Computed values

monoclinic hafnia, vacancy–Sn complex (Vac_O–Sn_Hf), charge -1, spin 1/2, on the O site with 3 Hf at a mean 2.08 Å, about C1 symmetry, nucleus: Hf with 6 O at 2.03 to 2.19 Å, 3.4 Å from the atom with the most spin / HSE06 (remark: the isotropic part lacks core polarization) / isotropic ¹⁷⁷Hf hyperfine coupling a 84.2 MHz / axial ¹⁷⁷Hf hyperfine coupling b (A∥ = a + 2b) 5.79 MHz